Computed values

crystal; space group; case; functional; remark; ΔE_sub [eV]
LiTaO₃; No. 63; Mo-on-Ta substitution, site fraction 1/6; WC; doubtful: it includes the strain energy of another functional's geometry; 3.12